{"compound": "amorphous Si2N2O network", "system": "one H2O molecule, one amorphous cell, at its Si6N3O3 ring bottleneck, nearest atom 1.4 Å from the center in the gas-free matrix, minimum penetrant–matrix distance H–O 1.47 Å", "method": "r2SCAN on r2SCAN+rVV10 geometries", "remark": "not checked against measurements; a learned potential made the glass; for the intact gas, which may also react with the glass", "permeation barrier (highest point on the lowest-barrier path through the glass, relative to the free gas) [eV]": 4.63, "Ea for diffusion (highest transition state on the easiest route through the glass vs. the most stable site) [eV]": 5.03}
{"compound": "NH3* → NH2* + H* on Ru(10-15) precovered with 5.9 C2H5/nm²", "system": "1.35 nm² surface supercell", "method": "harmonic transition-state theory on RPBE//rev-vdW-DF2", "remark": "the layer rearranges into a lower form than its reference; the layer has a lower arrangement that the search missed; the layer rearranges into a higher form than its reference, and a lower one may exist; the search may have missed a lower arrangement of the layer", "log10 of the site-normalized backward rate constant in s⁻¹ at unit coverages, 300 °C": 1.1}